Simulation summary

Task: estimate the SCAN+rVV10 result for LaIn (Imma, no. 74).
Answer: DOS near EF (about ±0.2 eV) 0.460 states/eV per atom and average electron speed at the Fermi level 5.053 10⁵ m/s

Task: estimate the MS-B86bl result for Ru2PtAl3 (Cmmm, no. 65) (pressurized to 4.5 GPa).
Answer: atomic volume 13.3 Å^3/atom

Task: estimate the CAM-B3LYP+SOC result for MgHg3S2Se2 (R3m).
Answer: computed Eg (direct) 2.650 eV

Task: estimate the r2SCAN+D3(BJ) result for GaSe2 (P-1, no. 2).
Answer: atomic volume 25.7 Å^3/atom

Task: estimate the PBEsol result for Sc4SbTe4 (C2/m, no. 12) (-3% axial strain along [001] at fixed cross-section).
Answer: DOS near EF (about ±0.2 eV) 0.310 states/eV per atom, E_strained − E_unstrained 6.340 meV/atom and applied uniaxial stress (σ > 0 for tension) -2.647 GPa

Task: estimate the r2SCAN result for BiInF6 (R-3) (remark: without LO-TO splitting).
Answer: highest phonon wavenumber at q = 0 (without LO–TO splitting) 553 cm^-1

Measurements on ZnAg (phase not stated) find a band gap of 0 eV (metallic, no gap).
Task: estimate the HSE06 result for ZnAg (I4_1/amd, no. 141).
Answer: computed band gap 0.00 eV

Measurements on Ti3Co (phase not stated) find a band gap of 0 eV (a metal, no gap).
Q: What does HSE06 give for Ti3Co (P6_3/mmc, no. 194)?
A: The computed band gap is 0.00 eV.